DFT results

[harmonic transition-state theory on rev-vdW-DF2] WCl6* + AlH2* → WCl5* + AlH2Cl* on W(110) (remark: this method missed its lab check on barriers; only an estimate, as no saddle converged): log10 of the forward rate constant in s⁻¹ (200 °C, per site at unit coverages) = 9.0, log10 of the forward rate constant in s⁻¹ (300 °C, per site at unit coverages) = 9.7, log10 of the forward rate constant in s⁻¹ (400 °C, per site at unit coverages) = 10.2, log10 of the backward rate constant in s⁻¹ (300 °C, per site at unit coverages) = -24.5
[collision-limit rate theory on PW6B95-D3(BJ)//ωB97X-D3(BJ)] the gas-phase ligand exchange HfI4 + AlH3 → HfHI3 + AlH2I (remark: not checked against measurements; no saddle was found, and the real rate may be far lower): log10 of an upper bound on the rate constant in cm³ molecule⁻¹ s⁻¹ (100 °C, high-pressure limit) = -13.7, log10 of an upper bound on the rate constant in cm³ molecule⁻¹ s⁻¹ (200 °C, high-pressure limit) = -12.3, log10 of an upper bound on the rate constant in cm³ molecule⁻¹ s⁻¹ (300 °C, high-pressure limit) = -11.3, log10 of an upper bound on the rate constant in cm³ molecule⁻¹ s⁻¹ (400 °C, high-pressure limit) = -10.7
[rev-vdW-DF2//r2SCAN+rVV10] pristine Si(001)(2×1), reaction AsH2C(CH3)3(g) → AsHC(CH3)3* + H* (dissociative adsorption) at facing atoms of two dimer rows (bare Si and bare Si), 2.36 nm² cell (remark: not checked against measurements; a state with two lone dangling bonds may have a lower, spin-polarized form): reaction energy (from the separated reactants to the product) = -2.09 eV
[HSE06 (relaxed in HSE06)] missing oxygen atom in amorphous In-Ga oxide with an In-to-Ga atomic ratio of 1:2, mean over sites (remark: a learned potential made the glass; not checked against measurements): lowest single-hop barrier (charge +2, the vacancy moves) = 0.72 eV